Calculated properties

- PbThF8 (space group P-1), gap: HSE06, wavelength: 589, thickness: 500: PBE with spin-orbit coupling, by independent particles and with the shift to HSE06's gap ion-clamped dielectric constant (independent-particle approximation, SOC included) 2.84